rhombohedral In6 Rh3 Sn1 in R3̄m | r²SCAN | mass per unit volume 8.91 g cm⁻³ | energy above the convex hull of competing phases 20 meV atom⁻¹ | cohesive energy 3.80 eV per atom | density of states at the Fermi energy 0.38 per eV per atom
Si: silicon with 1 P added and 3 Si removed, in charge state −1, structure 51b64d | Our DFT code (PBEsol) | E − E_start -0.61 eV
hexagonal close-packed ruthenium metal (101̄0) | GGA-PBE | work function φ 4.8 eV; vs lab value: work function 4.6 eV (single crystal, (10-10) face, recommended from several methods)
tetragonal Na2 O4 Rb1 V1 in I4̄2m | r²SCAN | frequency of the most intense infrared-active mode 797 cm-1 | IR intensity of the strongest mode 1879 km/mol per formula unit | volume-normalised total infrared band strength 28.41 km/mol per Å³ | ω_max(Γ) without LO-TO splitting 831 cm-1
Ge–Ge complex in GaN | VASP (PBE+U) | energy level above the valence-band maximum (VBM) 1.105 eV | temperature of the DLTS peak maximum 693 K | PL energy 1.89 eV | electron radiative capture coefficient 1.74 10⁻¹³ cm³/s
hexagonal Ac1 Ir2 P1 in P6₂22 | r²SCAN | mass per unit volume 13.61 g cm⁻³ | energy above the convex hull of competing phases -71 meV atom⁻¹ | cohesive energy 6.31 eV per atom | density of states at the Fermi energy 0.24 per eV per atom
matlockite-type BaIF in P4/nmm | HSE | computed smallest direct gap 4.99 eV
MOF Zn(pyz)2TiF₆ | Our DFT code (PBE-D4) | pore-limiting diameter 3.47 Å | E_bind(CO₂) 53.0 kJ/mol | E_bind(C₂H₂) 54.7 kJ/mol | xenon binding strength 33.7 kJ/mol
tetragonal Pt2 Si2 Yb1 (112) in I4/mmm | r²SCAN | work function φ 4.3 eV
cubic Ga3 Lu1 Ru1 in Pm3̄m | r²SCAN | computed energy gap 0.0 eV
ATO-structured SiO₂ (number of CH₂ bridges = 12) | Our DFT code (rVV10) | bulk modulus under hydrostatic strain 36.8 GPa | static relative permittivity 4.01 | E_bind(H₂O) 36.3 kJ/mol
BeCN2 in Pbcm | r2SCAN+rVV10 | total magnetic moment per atom 0.0 μB per atom